Calculated properties

Be3N2, (10-10) thin film, about 7 Å thick, with Mg for the outermost Be by HSE06 hybrid DFT → calculated band gap 1.83 eV
orthorhombic RbAu2PSe4 (I222) by r2SCAN+SOC (remark: doubtful: it includes the strain energy of another functional's geometry) → formation energy -0.43 eV per atom
orthorhombic NbCoGe (Pnma), (0 0 1) face, 7.1 Å film by DFT (PBEsol) → surface energy 2.95 J/m²
orthorhombic Tl4InI5 (Immm), (0 1 0) face, 6.9 Å film by DFT (PBEsol) → electron affinity 2.64 eV